Computed values

Crystal, Space group, Case, Theory, Remark, Result
bare (0001) surface of α-Al2O3, -, "C atom (bonded to 3 H and Si; C-Si 1.85 Å; one of 2 alike) of intact adsorbed SiMe3(OMe), adsorbate coverage of 0.73 per nm²", r2SCAN on r2SCAN+rVV10 geometries, "at best metastable, as a reacted form is lower", "ground-state Bader charge of C -0.82 e; QTAIM charge of C in the presence of the core hole, including the hole's charge -1.44 e; core-hole-induced increase in the adsorbate's Bader electron count (overestimates CT) 0.07"
gaseous RuCl2⁺, -, "quartet, cation of: ruthenium dichloride", ωB97X-D3(BJ), -, Hirshfeld charge on Ru 0.85 e; Hirshfeld charge q(Cl) per atom 0.08 e; Hirshfeld spin population ρ_spin(Ru) 2.44; Hirshfeld spin density on each chlorine atom 0.28
rutile-type TiO2–GeO2 superlattice with (001) interfaces, -, "repeated bilayer of 2 and 2 cation planes, free of stress, P-421m structure, ideal rutile basis ordered so that a ≤ b, constant-strain monodomain values at 0 K", r2SCAN+rVV10 with PBEsol's Born charges and ε∞, this method missed its lab check; undoped rutile TiO2 comes out much too soft, ⟨εs⟩ 88.7; static permittivity ε⊥ perpendicular to the layers 28.6; static εr (E ∥ a) 119; static κ along the b axis 119; static permittivity parallel to the c axis 28.6
gas-phase reaction V(NtBu)(OH)3 → V(NtBu)(OH)2 + OH, -, -, a collision-limit estimate on ωB97M-V//PBE0-D3(BJ), "not checked against measurements; unsure, as CCSD(T) disagrees", "log10 k∞ (s⁻¹), upper bound, 200 °C -21.8; log10 k∞ (s⁻¹), upper bound, 300 °C -14.6; log10 k∞ (s⁻¹), upper bound, 400 °C -9.6"
3C-carborundum, F-43m, "interstitial Ti atom (Ti_i), net charge +4 per defect, number density 1 x 10^20/cm^3, scattering by free charge carriers excluded", HSE06 (partly with r2SCAN force constants) + T-matrix and Boltzmann transport, "the same calculation in r2SCAN missed its lab check on dopants that give free carriers; the defect's scattering is probably a little low; from a small supercell, whose images affect the defect strongly", mean defect-induced phonon scattering rate at 2 THz 0.33 ns⁻¹; mean defect-induced phonon scattering rate at 3 THz 2.0 ns⁻¹; mean defect-induced phonon scattering rate at 4 THz 7.6 ns⁻¹; mean defect-induced phonon scattering rate at 6 THz 62 ns⁻¹; mean defect-induced phonon scattering rate at 8 THz 260 ns⁻¹; mean defect-induced phonon scattering rate at 12 THz 220 ns⁻¹
gaseous Mo(CF3)F5, -, name: pentafluoro(trifluoromethyl)molybdenum, r2SCAN-D4//ωB97X-D3(BJ), not checked against measurements, IE_v 11.56 eV; adiabatic ionization energy (AIE) including structural rearrangement of the cation 8.69 eV; EA_vert 2.94 eV; EA_adiab 3.80 eV; anion vertical detachment energy 4.44 eV
amorphous In-Ga-Zn oxide (In:Ga:Zn = 2:1:2), -, "O atom (neighbours Zn at 1.95 Å (which has 4 O), In at 2.17 Å (5 O), In at 2.23 Å (6 O), In at 2.23 Å (4 O); 3.13 Å from the defect) at an O vacancy holding one H (charge 0; as H on metal; the missing O was bonded to 2 In and 1 Zn; nearest metals Zn at 1.8 Å, In at 2.1 Å, In at 2.4 Å, Zn at 2.9 Å and Ga at 3.6 Å)", r2SCAN, not checked against measurements; a learned potential made the glass; this form is never the stable one in HSE06, Fermi contact coupling A_iso of ¹⁷O -44.2 MHz; principal ¹⁷O HFCC (smallest in magnitude) -32.3 MHz; intermediate-magnitude principal value of the ¹⁷O hyperfine tensor -32.4 MHz; principal ¹⁷O hyperfine coupling constant of largest magnitude -67.8 MHz
Ru, P63/mmc, "interstitial Cl, most stable site, Cl taken from Cl2 gas", PBEsol on rescaled r2SCAN geometries, "not checked against measurements; the small cell strains the interstitial, raising its energy", solution energy E_sol excluding zero-point energy 6.63 eV; solution energy E_sol with r²SCAN ZPE 6.69 eV